Calculated properties

formula & theory & remark & segregation energy from its most stable site in bulk Mo (negative if bound) [eV] \\
\hline
Ti diffusion along the Σ13 (431)[$\bar{1}$11] STGB in bcc Mo & RPBE & the same calculation in r2SCAN missed its lab check & -0.05 \\